Calculated properties

Crystal	Space group	Case	Method	Remark	Result
dried a-SiO₂ with strained, exposed Si sites and 1.4 free OH/nm²	-	reaction BCl3 → BCl2* + Cl* (opening one of the surface's Si-O bonds), supercell area of 1.45 nm²	r2SCAN+rVV10	not checked against measurements; one patch of a glass that a learned potential made; the slab has a lower form	reaction energy with the products still adsorbed, referenced to the separated reactants -1.82 eV
isolated neutral B–Bi atom pair	-	unrestricted formalism, lowest electronic state obtained	scalar-relativistic LDA	unlike r2SCAN's	net number of unpaired spins at a separation of 1.8 Å 0.00
gaseous ZrCpF	-	name: (cyclopentadienyl)fluorozirconium	binary-encounter-Bethe (BEB) theory on Hartree-Fock orbitals with an ωB97M-V threshold	not checked against measurements; Hartree-Fock's electronic state may differ from DFT's	total electron-impact ionization cross section Q_ion(8 eV) 0.590 Å²; total electron-impact ionization cross section Q_ion(10 eV) 1.38 Å²; total electron-impact ionization cross section Q_ion(12 eV) 2.58 Å²; total electron-impact ionization cross section Q_ion(15 eV) 4.08 Å²; total electron-impact ionization cross section Q_ion(20 eV) 7.13 Å²; total electron-impact ionization cross section Q_ion(30 eV) 11.6 Å²
wurtzite GaN co-doped with Zn (33.3% of cation sites) and Nb (16.7% of cation sites)	-	zero stress, single Ga₂₄Zn₁₆Nb₈N₄₈ SQS, homogeneous polarization switching via the nonpolar h-BN-like phase	LDA	not checked against measurements	barrier height for polarization switching 200.7 meV per formula unit; E_reversed − E_initial (dopants fixed in place) -5.6 meV per formula unit; ferroelectric polarization Ps along c, half of the total reversal 2P_s 124.7 μC/cm²
orthorhombic AsGeSe	Pnna	O replacing Se (O_Se)	DD-RSH-CAM	this charge state isn't settled	O–Ge nearest-neighbour bond length for charge 0 1.78 Å; O displacement from the ideal lattice site, charge state 0 0.75 Å; O–Ge nearest-neighbour bond length for charge -2 1.78 Å; O displacement from the ideal lattice site, charge state -2 0.85 Å
diamond cubic Si	Fd-3m	S on Si's site next to interstitial N, charge +1, Cs symmetry, local vibrational mode: the highest of 3	r2SCAN	-	ω_harm 1046 cm-1; ω_harm (64-site cell, 1 k-point) 1057 cm-1; harmonic vibrational frequency with the defect's ¹⁴N replaced by ¹⁵N 1017 cm-1
H(ads) on Ru(101̄5) with 2.4 C5H4Et(ads) per nm² already present	-	A = 1.69 nm²	rev-vdW-DF2	this method missed its lab check on clean surfaces; the clean surface's cell may differ in width	shift in adsorption energy vs. the clean surface (positive if weaker) 0.12 eV
Co_6 cluster adsorbed on Pt(111)	-	minimum-energy configuration found, non-reacted with the surface	r2SCAN+rVV10	this method missed its lab check; includes a change of the slab's own moment; the program warned about an electronic state; the reference is hcp Co, though this method puts fcc lower	energy per atom relative to the bulk metal 0.47 eV
vacancy-compensated Sr-doped ZrO₂ (monoclinic, P21/c) with 6.25% Sr on cation sites and 3.12% vacancies on O sites	-	lattice-matched to the polar phase's (001) plane under +2% biaxial strain, own minimum-energy orientation, cation disorder from a single Zr₃₀Sr₂O₆₂ SQS	r2SCAN	not checked against measurements	average clamped static dielectric constant 21.0; static out-of-plane κ at fixed strain, long and twofold axes in the film plane 23.7; average high-frequency dielectric constant ε∞ 4.71; lowest eigenvalue of the clamped static dielectric tensor 18.2; intermediate principal component of the static permittivity tensor (clamped) 21.1; largest principal static εr at constant strain 23.7
isolated neutral K–Ir atom pair	-	state: lowest found, energy reference: free atoms	scalar-relativistic r2SCAN	not checked against measurements	interaction potential at an internuclear distance of 0.7 Å 641.1 eV; interaction potential at an internuclear distance of 0.8 Å 378.8 eV; interaction potential at an internuclear distance of 0.9 Å 227.1 eV
freestanding HfO₂ membrane with (111) faces and 5 cation layers, derived from the polar oIII polymorph (Pca2_1)	-	P ∥ c, OH⁻(ads) on the P+ face and H⁺(ads) on the P− face, 1 of each per 45 Å² cell	r2SCAN+rVV10	not checked against measurements; sensitive to the arrangement of H	difference in vacuum energy level, positively poled face minus negatively poled face 0.48 eV; ΔIP vs. bare film (bulk VBM reference, mean of both surfaces) -0.64 eV
(La, Li) co-doped rutile TiO₂ (1 Ti-site La and 1 interstitial Li in 8 f.u.)	-	energetically preferred among sampled configurations, mechanically free, P1 structure	PBEsol	not checked against measurements; the rutile cell is partly reconstructed	lowest optical phonon frequency ω(Γ) for the 25-atom cell with no LO-TO correction 71 cm-1; ω_max(Γ) (optical modes, 25-atom cell, no LO-TO splitting) 832 cm-1
bare Rh(111)	-	C atom (in C2CoNO3; bonded to O and Co, and to Rh of the surface; one of 2 alike) of reacted Co(CO)3(NO) (split into C2CoNO3 (on Rh) and CO (on Rh)), coverage 1.01 per nm²	PBEsol ΔSCF on r2SCAN+rVV10 geometries	not checked against measurements; other products may be lower	carbon 1s binding energy plus the work function of the adsorbate-free surface, relative to the 1s binding energy of carbon bonded to oxygen and cobalt in Co(CO)₃(NO) vapor -2.90 eV
Mo3Si	Pm-3n	interstitial F, most stable site, F next to 1 Si and 3 Mo	r2SCAN	-	q_Bader(F) -0.95 e; fluorine atomic volume V from Bader partitioning 7.7 Å^3
Ti substituting for Si at the asymmetric 82° grain boundary (-1 3 -2)/(-1 0 1) in C54 TiSi2	-	lowest arrangement found, 2.48 antisite atoms per nm², with a the shortest axis and c the longest	LAK + Landauer transport	the same calculation in r2SCAN missed its lab check on pure metals' clean boundaries; includes any change in the boundary's own structure	solute-induced increase in specific grain boundary resistance -0.071 fΩ m²
gas-phase dissociative electron attachment e⁻ + Ru(allyl)Br(CO)2 → RuBr(CO)2⁻ + allyl	-	-	B2GP-PLYP-D3(BJ)//ωB97X-D3(BJ)	not checked against measurements	minimum energy thermochemically required for the reaction at 0 K -0.61 eV